DFT results

Crystal	Space group	Method	Result
W6Mo3Cr3C7N5	P1	PBEsol	average bond length from C to its 6 closest atoms 2.144 Å
Zr4Ta2SiC4	#12	r2SCAN	average bond length from C to its 6 closest atoms 2.332 Å; average bond length from Si to its 6 closest atoms 2.489 Å
Zr8C5N	Immm	r2SCAN	average bond length from C to its 6 closest atoms 2.336 Å
Ti6SiC2N2	#12	r2SCAN	average bond length from C to its 6 closest atoms 2.177 Å; average bond length from Si to its 6 closest atoms 2.386 Å
Zr6C2N3O	#12	r2SCAN	average bond length from C to its 6 closest atoms 2.287 Å; average bond length from N to its 6 closest atoms 2.313 Å
Ca3La6BC2Sn3	#12	r2SCAN	average bond length from C to its 6 closest atoms 2.570 Å; average bond length from B to its 6 closest atoms 2.641 Å